First-principles data

r2SCAN+rVV10 run on hydroxylated (0001) surface of wurtzite ZnO with 5.6 bridging OH groups per nm², surface Zn atom (bonded to 3 O, and to C of the adsorbate; 1.0 Å below the adsorbate-free surface's top heavy atom) beside reacted GaEt3 (split into C4H10Ga (on O) and C2H5 (on Zn)), at a coverage of 0.92/nm² (remark: the slab has an unscreened polarization field; other products may be lower) finished: shortest bond length Zn-O = 1.98 Å, longest bond length Zn-O = 2.14 Å, bond length Zn-C (to the adsorbate) = 2.00 Å